Calculated properties

a shorted capacitor of monoclinic (P21/c) Hf0.5Zr0.5O2 (001) between Ti-ended TiN(111) electrodes (8 cation planes thick, ordered alloy, clamped to the polar phase's lattice, twofold axis a along the polar phase's long axis, rock-salt TiN strained to fit the film, abrupt single-domain model, planes counted from an interface, mean of both sides) was studied in r2SCAN+rVV10 (remark: not checked against measurements), where its density of states at the Fermi level in cation plane 1 equals 0.18 per eV per cation, its density of states at the Fermi level in cation plane 2 equals 0.015 per eV per cation, its density of states at the Fermi level in cation plane 3 equals 0.00125 per eV per cation and its density of states at the Fermi level in cation plane 4 equals 7.55e-05 per eV per cation.
Within r2SCAN+rVV10, a zero-bias MIM junction of FE Hf0.5Zr0.5O2(111) (Pca2_1) with Ru(0001) on both sides (6 cation planes thick, ordered alloy, hcp Ru strained to fit the film, abrupt single-domain model, polarization counted from cubic fluorite, polarized from bottom to top, with one O vacancy just above cation plane 4 from the bottom (by its place in the cubic fluorite), on a site that is fourfold in the bulk, one per 45 Å², neutral cell, planes counted from the interface that the polarization points away from) (remark: not checked against measurements) is found to have a density of states at the Fermi level in cation plane 1 of 0.092 per eV per cation, a density of states at the Fermi level in cation plane 2 of 0.0061 per eV per cation, a density of states at the Fermi level in cation plane 3 of 0.023 per eV per cation, a density of states at the Fermi level in cation plane 4 of 0.29 per eV per cation, a density of states at the Fermi level in cation plane 5 of 0.11 per eV per cation and a density of states at the Fermi level in cation plane 6 of 0.13 per eV per cation.
FE Hf0.5Zr0.5O2(001) (Pca2_1) between (001)-oriented tungsten plates with no voltage across them (8 cation planes thick, ordered alloy, bcc W strained to fit the film, abrupt single-domain model, polarization counted from cubic fluorite, planes counted from the interface that the polarization points away from) was studied in r2SCAN+rVV10 (remark: not checked against measurements; the electrode is strained by up to 5.2%), where its density of states at the Fermi level in cation plane 1 equals 0.13 per eV per cation, its density of states at the Fermi level in cation plane 2 equals 0.0073 per eV per cation, its density of states at the Fermi level in cation plane 3 equals 0.00050 per eV per cation, its density of states at the Fermi level in cation plane 4 equals 4.7e-05 per eV per cation, its density of states at the Fermi level in cation plane 5 equals 5.1e-05 per eV per cation and its density of states at the Fermi level in cation plane 6 equals 0.00076 per eV per cation.
Within r2SCAN+rVV10, a shorted capacitor of tetragonal (P4mm) BaTiO3 (001) between VO2-ended SrVO3(001) electrodes (17 cation planes thick, ending in BaO, cubic perovskite SrVO3 strained to fit the film, abrupt single-domain model, planes counted from the interface that the polarization points away from) (remark: not checked against measurements) is found to have a density of states at the Fermi level in cation plane 1 of 0.011 per eV per cation, a density of states at the Fermi level in cation plane 2 of 0.057 per eV per cation, a density of states at the Fermi level in cation plane 3 of 0.00067 per eV per cation, a density of states at the Fermi level in cation plane 4 of 0.0043 per eV per cation, a density of states at the Fermi level in cation plane 5 of 5e-05 per eV per cation and a density of states at the Fermi level in cation plane 6 of 0.00033 per eV per cation.